DFT results

At the r2SCAN+rVV10 level, TaNb2TiC4 (P3m1) shows an atomic volume of 12.6 A^3/atom.